Relaxed structures from a DFT study of Al(CH3CH(CH2)CH3)3 adsorbed on Al-terminated RuAl(100) precovered with 1.9 (EtCp) per nm²

They can include metastable forms and reference structures, such as a clean host or a free molecule. Learned potentials proposed many of the starting structures, and made any amorphous part.

A slab (Al73C33H54Ru54), relaxed in rev-vdW-DF2 with the first 72 atoms held:
214
Lattice="12.6974 0 0 0 12.6974 0 0 0 32.5" pbc="T T F"
Al 0 0 6
Al 4.232 0 6
Al 8.465 0 6
Al 2.116 2.116 6
Al 6.349 2.116 6
Al 10.581 2.116 6
Al 0 4.232 6
Al 4.232 4.232 6
Al 8.465 4.232 6
Al 2.116 6.349 6
Al 6.349 6.349 6
Al 10.581 6.349 6
Al 0 8.465 6
Al 4.232 8.465 6
Al 8.465 8.465 6
Al 2.116 10.581 6
Al 6.349 10.581 6
Al 10.581 10.581 6
Ru 2.116 0 7.496
Ru 6.349 0 7.496
Ru 10.581 0 7.496
Ru 0 2.116 7.496
Ru 4.232 2.116 7.496
Ru 8.465 2.116 7.496
Ru 2.116 4.232 7.496
Ru 6.349 4.232 7.496
Ru 10.581 4.232 7.496
Ru 0 6.349 7.496
Ru 4.232 6.349 7.496
Ru 8.465 6.349 7.496
Ru 2.116 8.465 7.496
Ru 6.349 8.465 7.496
Ru 10.581 8.465 7.496
Ru 0 10.581 7.496
Ru 4.232 10.581 7.496
Ru 8.465 10.581 7.496
Al 0 0 8.993
Al 4.232 0 8.993
Al 8.465 0 8.993
Al 2.116 2.116 8.993
Al 6.349 2.116 8.993
Al 10.581 2.116 8.993
Al 0 4.232 8.993
Al 4.232 4.232 8.993
Al 8.465 4.232 8.993
Al 2.116 6.349 8.993
Al 6.349 6.349 8.993
Al 10.581 6.349 8.993
Al 0 8.465 8.993
Al 4.232 8.465 8.993
Al 8.465 8.465 8.993
Al 2.116 10.581 8.993
Al 6.349 10.581 8.993
Al 10.581 10.581 8.993
Ru 2.116 0 10.489
Ru 6.349 0 10.489
Ru 10.581 0 10.489
Ru 0 2.116 10.489
Ru 4.232 2.116 10.489
Ru 8.465 2.116 10.489
Ru 2.116 4.232 10.489
Ru 6.349 4.232 10.489
Ru 10.581 4.232 10.489
Ru 0 6.349 10.489
Ru 4.232 6.349 10.489
Ru 8.465 6.349 10.489
Ru 2.116 8.465 10.489
Ru 6.349 8.465 10.489
Ru 10.581 8.465 10.489
Ru 0 10.581 10.489
Ru 4.232 10.581 10.489
Ru 8.465 10.581 10.489
Al 2.124 2.112 11.95
Al 8.472 8.449 11.949
Al 8.464 0.018 11.963
Al 6.354 2.119 11.973
Al 10.566 2.121 11.962
Al 4.237 4.221 11.952
Al 8.471 4.225 11.975
Al 12.694 4.246 11.963
Al 6.362 6.341 11.956
Al 2.099 6.356 11.954
Al 10.579 6.351 11.973
Al 0.006 8.46 11.974
Al 4.224 8.483 11.959
Al 2.113 10.579 11.974
Al 6.329 10.592 11.955
Al 10.598 10.582 11.96
Al 0.003 12.687 11.958
Al 4.241 12.688 11.971
Ru 8.475 10.594 13.449
Ru 2.119 0.002 13.524
Ru 6.371 0 13.542
Ru 4.225 2.124 13.549
Ru 12.692 2.137 13.483
Ru 2.106 4.233 13.5
Ru 6.347 4.248 13.534
Ru 10.604 4.229 13.535
Ru 4.244 6.361 13.457
Ru 2.138 8.464 13.537
Ru 6.335 8.458 13.48
Ru 10.581 8.487 13.532
Ru 10.575 12.695 13.51
Ru 8.48 2.083 13.58
Ru 0.009 6.319 13.574
Ru 8.432 6.355 13.565
Ru 4.242 10.549 13.589
Ru 12.668 10.584 13.574
Al 8.436 8.513 14.737
Al 12.686 0.037 14.758
Al 2.081 2.128 14.769
Al 6.349 2.125 14.783
Al 10.623 2.108 14.813
Al 8.473 4.222 14.763
Al 4.214 4.278 14.766
Al 2.17 6.334 14.768
Al 10.568 6.359 14.758
Al 0.009 8.447 14.77
Al 2.104 10.584 14.785
Al 6.404 10.56 14.767
Al 4.246 12.69 14.768
Al 6.284 6.375 14.898
Al 4.265 8.397 14.918
Al 10.508 10.603 14.903
Al 8.491 12.626 14.918
Al 0.023 4.19 14.955
H 10.311 5.218 17.093
C 5.823 6.868 17.119
H 9.835 7.869 17.119
H 1.923 8.595 17.137
C 8.95 12.138 17.117
C 0.208 4.024 17.215
C 4.813 7.92 17.188
C 9.968 11.093 17.198
H 9.171 0.501 17.266
H 2.174 2.931 17.265
H 6.893 7.051 17.253
H 5.053 8.974 17.348
H 11.03 11.305 17.344
H 4.545 0.006 17.351
H 2.952 0.807 17.37
C 1.086 2.891 17.355
H 8.785 3.195 17.429
H 0.543 5.057 17.351
H 12.033 9.067 17.446
H 5.653 4.677 17.536
C 5.17 5.652 17.454
C 7.717 11.532 17.484
C 11.589 3.585 17.617
C 3.59 7.315 17.593
C 9.327 9.899 17.619
H 6.764 12.053 17.58
C 0.311 1.774 17.725
C 3.805 5.918 17.679
C 7.938 10.166 17.727
H 0.651 0.736 17.752
C 11.642 2.204 17.824
C 3.61 0.128 17.935
C 10.457 4.508 17.938
H 3.046 5.19 17.96
C 2.337 8.033 17.998
C 9.967 8.584 17.961
H 7.185 9.44 18.035
H 3.113 11.843 17.978
H 10.819 1.577 18.159
C 9.13 3.829 18.266
H 1.573 7.287 18.278
C 11.454 8.66 18.296
H 8.346 4.573 18.473
H 11.855 7.661 18.523
H 5.573 1.941 18.674
H 3.993 2.769 18.697
H 10.765 5.145 18.79
H 9.412 8.14 18.806
H 3.304 9.776 18.899
C 4.62 2.032 19.225
H 9.222 3.182 19.152
C 2.56 9.009 19.163
H 11.639 9.313 19.161
C 3.909 0.68 19.329
H 1.623 9.523 19.427
H 10.713 12.524 19.674
H 2.501 4.302 19.797
H 0.767 4.613 19.754
H 12.396 11.936 19.751
H 4.621 12.672 19.804
Al 1.152 2.094 20.124
H 2.925 8.481 20.055
H 2.155 12.424 20.142
C 2.628 0.727 20.183
H 4.843 2.446 20.221
C 1.548 4.047 20.299
C 11.47 12.079 20.338
H 11.101 11.083 20.632
H 11.367 2.199 20.652
H 2.934 0.834 21.246
C 12.193 1.674 21.173
H 1.076 6.631 21.189
H 2.829 6.333 21.278
C 11.731 0.26 21.563
C 1.618 4.586 21.741
C 1.86 6.101 21.753
H 0.987 12.098 22.036
H 10.766 0.344 22.103
H 12.338 2.257 22.106
H 3.685 3.991 22.077
H 0.645 4.4 22.232
C 0.015 12.278 22.521
H 2.5 2.794 22.65
C 2.699 3.874 22.559
H 1.878 6.509 22.777
H 12.324 11.306 22.864
H 0.195 0.204 23.41
H 2.773 4.284 23.578

A slab (Al73C33H54Ru54), relaxed in rev-vdW-DF2 with the first 72 atoms held:
214
Lattice="12.6974 0 0 0 12.6974 0 0 0 32.5" pbc="T T F"
Al 0 0 6
Al 4.233 0 6
Al 8.465 0 6
Al 2.116 2.116 6
Al 6.349 2.116 6
Al 10.581 2.116 6
Al 0 4.233 6
Al 4.233 4.233 6
Al 8.465 4.233 6
Al 2.116 6.349 6
Al 6.349 6.349 6
Al 10.581 6.349 6
Al 0 8.465 6
Al 4.233 8.465 6
Al 8.465 8.465 6
Al 2.116 10.581 6
Al 6.349 10.581 6
Al 10.581 10.581 6
Ru 2.116 0 7.496
Ru 6.349 0 7.496
Ru 10.581 0 7.496
Ru 0 2.116 7.496
Ru 4.233 2.116 7.496
Ru 8.465 2.116 7.496
Ru 2.116 4.233 7.496
Ru 6.349 4.233 7.496
Ru 10.581 4.233 7.496
Ru 0 6.349 7.496
Ru 4.233 6.349 7.496
Ru 8.465 6.349 7.496
Ru 2.116 8.465 7.496
Ru 6.349 8.465 7.496
Ru 10.581 8.465 7.496
Ru 0 10.581 7.496
Ru 4.233 10.581 7.496
Ru 8.465 10.581 7.496
Al 0 0 8.993
Al 4.233 0 8.993
Al 8.465 0 8.993
Al 2.116 2.116 8.993
Al 6.349 2.116 8.993
Al 10.581 2.116 8.993
Al 0 4.233 8.993
Al 4.233 4.233 8.993
Al 8.465 4.233 8.993
Al 2.116 6.349 8.993
Al 6.349 6.349 8.993
Al 10.581 6.349 8.993
Al 0 8.465 8.993
Al 4.233 8.465 8.993
Al 8.465 8.465 8.993
Al 2.116 10.581 8.993
Al 6.349 10.581 8.993
Al 10.581 10.581 8.993
Ru 2.116 0 10.489
Ru 6.349 0 10.489
Ru 10.581 0 10.489
Ru 0 2.116 10.489
Ru 4.233 2.116 10.489
Ru 8.465 2.116 10.489
Ru 2.116 4.233 10.489
Ru 6.349 4.233 10.489
Ru 10.581 4.233 10.489
Ru 0 6.349 10.489
Ru 4.233 6.349 10.489
Ru 8.465 6.349 10.489
Ru 2.116 8.465 10.489
Ru 6.349 8.465 10.489
Ru 10.581 8.465 10.489
Ru 0 10.581 10.489
Ru 4.233 10.581 10.489
Ru 8.465 10.581 10.489
Al 8.462 0.034 11.941
Al 6.354 2.107 11.943
Al 4.23 4.24 11.94
Al 0.034 0.007 12.012
Al 2.102 2.07 11.992
Al 10.591 2.13 11.969
Al 8.472 4.238 11.981
Al 12.672 4.21 11.969
Al 2.15 6.346 11.957
Al 10.55 6.346 11.967
Al 6.365 6.359 11.987
Al 8.464 8.439 11.961
Al 0.002 8.509 11.956
Al 4.24 8.469 11.964
Al 2.113 10.614 12.004
Al 6.318 10.557 11.956
Al 10.605 10.57 11.95
Al 4.204 12.68 11.979
Ru 12.695 6.364 13.387
Ru 8.445 10.594 13.403
Ru 4.204 2.098 13.475
Ru 2.086 4.228 13.454
Ru 6.357 4.241 13.468
Ru 10.569 4.271 13.527
Ru 4.25 6.354 13.542
Ru 2.102 8.433 13.493
Ru 10.613 8.439 13.516
Ru 6.375 12.665 13.504
Ru 10.554 12.695 13.473
Ru 0.029 2.148 13.557
Ru 8.46 2.121 13.556
Ru 8.491 6.344 13.578
Ru 6.356 8.439 13.563
Ru 4.255 10.579 13.55
Ru 12.678 10.592 13.576
Ru 2.083 0.038 13.961
Al 6.316 2.114 14.692
Al 10.589 2.152 14.741
Al 4.224 4.228 14.687
Al 4.222 8.45 14.778
Al 8.499 8.499 14.753
Al 2.12 10.463 14.797
Al 10.498 10.556 14.764
Al 4.339 12.695 14.797
Al 8.484 12.656 14.847
Al 12.517 0.036 14.874
Al 8.444 4.258 14.927
Al 12.681 4.299 14.946
Al 2.081 6.297 14.887
Al 0.014 8.426 14.883
Al 6.427 10.554 14.877
Al 2.174 2.315 15.008
Al 6.4 6.298 14.968
Al 10.66 6.354 15.002
Al 1.824 0.284 16.652
H 11.667 0.226 16.828
C 0.07 5.176 16.79
C 1.307 6.135 16.787
H 7.243 3.336 16.851
C 11.553 6.13 16.938
H 4.94 2.185 17.097
H 1.253 3.1 17.087
H 3.487 4.198 17.107
C 7.525 4.368 17.064
H 5.472 5.29 17.087
C 9.488 10.669 17.085
C 2.162 2.481 17.155
C 6.552 5.462 17.154
C 0.772 7.435 17.227
H 8.471 8.68 17.233
C 8.41 9.772 17.173
H 10.549 10.423 17.157
C 8.955 11.995 17.153
H 9.536 0.199 17.309
H 4.209 9.54 17.289
C 7.2 10.527 17.265
H 2.146 5.809 17.422
C 12.106 7.393 17.425
H 1.827 10.2 17.413
H 4.018 11.886 17.448
C 7.566 11.901 17.358
H 5.703 0.235 17.519
C 12.568 0.221 17.487
H 10.731 5.736 17.544
H 7.135 1.278 17.595
H 1.397 8.263 17.561
H 6.236 10.127 17.574
H 0.098 4.508 17.675
C 3.263 3.352 17.799
C 6.728 0.3 17.908
C 8.612 4.706 17.897
H 12.512 11.912 17.948
C 3.015 11.965 17.911
H 1.898 1.809 17.997
H 10.224 1.84 18.041
C 4.541 2.576 18.045
H 9.499 4.089 18.045
H 5.684 7.994 17.96
H 10.322 8.416 18.039
C 7.091 6.398 18.087
H 12.607 2.285 18.179
C 2.522 10.533 18.222
C 11.379 8.341 18.322
H 11.821 9.351 18.265
C 3.679 9.543 18.258
H 5.317 3.197 18.517
C 8.369 5.966 18.473
H 3.352 8.513 18.474
C 12.282 1.31 18.571
H 4.336 1.72 18.706
C 6.35 7.535 18.707
C 10.802 1.497 18.917
H 3.184 12.506 18.86
H 1.821 4.486 19.021
H 7.053 8.314 19.043
H 4.402 9.84 19.037
C 2.772 3.945 19.128
H 9.042 6.515 19.13
H 10.348 0.568 19.297
C 6.707 0.225 19.445
C 1.748 10.442 19.54
H 0.84 11.056 19.54
H 3.518 4.634 19.555
H 4.737 6.359 19.596
H 1.415 0.843 19.724
H 10.69 2.271 19.695
H 7.73 0.255 19.847
C 11.464 7.853 19.78
H 1.456 9.402 19.75
H 6.24 11.983 19.78
C 0.345 1.045 19.876
H 6.145 1.065 19.877
H 2.618 3.134 19.859
H 11.087 6.825 19.875
C 5.521 7.061 19.913
H 12.506 7.854 20.132
H 12.617 0.169 20.392
H 5.035 7.908 20.42
H 10.873 8.502 20.444
H 2.386 10.788 20.371
H 0.256 1.907 20.554
H 6.162 6.544 20.642

A slab (Al72C21H27Ru54), relaxed in rev-vdW-DF2 with the first 72 atoms held:
174
Lattice="12.6974 0 0 0 12.6974 0 0 0 32.5" pbc="T T F"
Al 0 0 6
Al 4.232 0 6
Al 8.465 0 6
Al 2.116 2.116 6
Al 6.349 2.116 6
Al 10.581 2.116 6
Al 0 4.232 6
Al 4.232 4.232 6
Al 8.465 4.232 6
Al 2.116 6.349 6
Al 6.349 6.349 6
Al 10.581 6.349 6
Al 0 8.465 6
Al 4.232 8.465 6
Al 8.465 8.465 6
Al 2.116 10.581 6
Al 6.349 10.581 6
Al 10.581 10.581 6
Ru 2.116 0 7.496
Ru 6.349 0 7.496
Ru 10.581 0 7.496
Ru 0 2.116 7.496
Ru 4.232 2.116 7.496
Ru 8.465 2.116 7.496
Ru 2.116 4.232 7.496
Ru 6.349 4.232 7.496
Ru 10.581 4.232 7.496
Ru 0 6.349 7.496
Ru 4.232 6.349 7.496
Ru 8.465 6.349 7.496
Ru 2.116 8.465 7.496
Ru 6.349 8.465 7.496
Ru 10.581 8.465 7.496
Ru 0 10.581 7.496
Ru 4.232 10.581 7.496
Ru 8.465 10.581 7.496
Al 0 0 8.993
Al 4.232 0 8.993
Al 8.465 0 8.993
Al 2.116 2.116 8.993
Al 6.349 2.116 8.993
Al 10.581 2.116 8.993
Al 0 4.232 8.993
Al 4.232 4.232 8.993
Al 8.465 4.232 8.993
Al 2.116 6.349 8.993
Al 6.349 6.349 8.993
Al 10.581 6.349 8.993
Al 0 8.465 8.993
Al 4.232 8.465 8.993
Al 8.465 8.465 8.993
Al 2.116 10.581 8.993
Al 6.349 10.581 8.993
Al 10.581 10.581 8.993
Ru 2.116 0 10.489
Ru 6.349 0 10.489
Ru 10.581 0 10.489
Ru 0 2.116 10.489
Ru 4.232 2.116 10.489
Ru 8.465 2.116 10.489
Ru 2.116 4.232 10.489
Ru 6.349 4.232 10.489
Ru 10.581 4.232 10.489
Ru 0 6.349 10.489
Ru 4.232 6.349 10.489
Ru 8.465 6.349 10.489
Ru 2.116 8.465 10.489
Ru 6.349 8.465 10.489
Ru 10.581 8.465 10.489
Ru 0 10.581 10.489
Ru 4.232 10.581 10.489
Ru 8.465 10.581 10.489
Al 8.46 0.017 11.961
Al 2.132 2.109 11.958
Al 6.345 2.119 11.979
Al 10.561 2.121 11.956
Al 4.24 4.215 11.955
Al 8.47 4.226 11.975
Al 12.695 4.251 11.959
Al 6.364 6.343 11.959
Al 2.101 6.355 11.953
Al 10.577 6.351 11.973
Al 8.471 8.449 11.951
Al 0.004 8.461 11.973
Al 4.226 8.481 11.957
Al 2.113 10.584 11.975
Al 6.331 10.589 11.955
Al 10.598 10.579 11.957
Al 0.006 12.682 11.955
Al 4.238 12.696 11.978
Ru 2.118 0.014 13.538
Ru 6.368 0 13.537
Ru 0.001 2.136 13.452
Ru 2.112 4.222 13.495
Ru 6.346 4.25 13.531
Ru 10.604 4.227 13.533
Ru 4.249 6.354 13.457
Ru 2.132 8.466 13.539
Ru 6.34 8.456 13.492
Ru 10.58 8.483 13.532
Ru 8.473 10.594 13.453
Ru 10.571 12.693 13.5
Ru 4.204 2.129 13.584
Ru 8.478 2.082 13.58
Ru 0.004 6.318 13.573
Ru 8.434 6.356 13.568
Ru 4.243 10.557 13.578
Ru 12.671 10.587 13.575
Al 2.164 6.325 14.745
Al 8.441 8.514 14.749
Al 12.678 0.049 14.752
Al 6.345 2.126 14.778
Al 10.637 2.101 14.789
Al 8.471 4.221 14.761
Al 4.217 4.288 14.783
Al 10.566 6.354 14.765
Al 0.005 8.449 14.771
Al 2.105 10.591 14.779
Al 6.401 10.562 14.771
Al 4.245 12.691 14.784
Al 2.037 2.135 14.864
Al 0.031 4.178 14.926
Al 6.291 6.371 14.927
Al 4.257 8.398 14.86
Al 10.514 10.606 14.876
Al 8.489 12.626 14.926
H 10.53 4.975 17.125
C 5.925 6.639 17.112
C 8.816 12.167 17.125
C 1.338 2.668 17.187
C 0.445 3.816 17.183
H 1.73 7.844 17.221
H 10.094 7.994 17.157
H 8.932 0.539 17.327
H 2.428 2.733 17.266
H 6.994 6.77 17.313
C 4.963 7.719 17.281
H 5.228 8.775 17.349
C 9.917 11.22 17.255
H 9.021 2.96 17.408
H 0.78 4.843 17.352
C 5.218 5.433 17.44
H 10.964 11.514 17.353
C 0.561 1.536 17.494
H 5.666 4.44 17.489
H 12.159 9.386 17.511
H 3.106 9.937 17.499
C 7.628 11.44 17.451
H 6.629 11.872 17.519
H 0.94 0.517 17.593
C 11.847 3.349 17.57
C 9.385 9.968 17.634
C 11.912 1.942 17.679
C 3.884 5.75 17.712
C 3.727 7.169 17.661
C 7.969 10.104 17.7
C 10.703 4.245 17.944
H 11.089 1.285 17.958
H 3.103 5.041 17.99
C 2.478 7.915 18.038
C 10.139 8.72 17.996
H 7.28 9.306 17.978
C 9.391 3.538 18.273
C 11.603 8.948 18.359
C 2.701 9.39 18.369
H 8.612 4.266 18.546
H 12.094 8 18.623
H 1.759 9.876 18.659
H 11.018 4.856 18.811
H 9.613 8.232 18.835
H 2.018 7.402 18.902
H 9.509 2.839 19.115
H 3.418 9.509 19.195
H 11.702 9.639 19.211
